{"compound": "ferroelectric orthorhombic hafnium oxide", "system": "hydrogen at an interstitial site adjacent to hydrogen at an interstitial site", "method": "hybrid DFT (HSE06)", "magnetic moment (q = +2) [Bohr magnetons]": 0, "magnetic moment (q = 0) [Bohr magnetons]": 0, "magnetic moment (q = -2) [Bohr magnetons]": 0}